Computed values

BaAuGa$_{2}$ (Cmcm) by PBEsol → formation enthalpy -0.6 eV/atom
Pd$_{10}$SeS$_{7}$ (P1) by SevenNet-0 (machine-learned potential) → formation enthalpy -0.3 eV/atom
LuYO$_{4}$ (Cm) by PBEsol → formation enthalpy -3.1 eV/atom
In$_{2}$GaN$_{3}$ (P$\bar{4}$m2) by LDA (remark: doubtful: it includes the strain energy of another functional's geometry) → formation enthalpy -0.3 eV/atom
HfZrAg (Immm) by PET-MAD-S 1.6 (machine-learned potential) → formation enthalpy -0.1 eV/atom
CdSnZn$_{2}$O$_{4}$ (P2/m) by r2SCAN → formation enthalpy -1.2 eV/atom
scandium oxide (Pbcn) by LDA (remark: doubtful: it includes the strain energy of another functional's geometry) → formation enthalpy -4.0 eV/atom [lab value: Sc2O3 (Ia-3): formation enthalpy = -1918.8 kJ/mol (298 K)]
FeMg$_{2}$Al$_{3}$Ga$_{3}$ (P$\bar{6}$2m) by PBEsol → formation enthalpy 0.0 eV/atom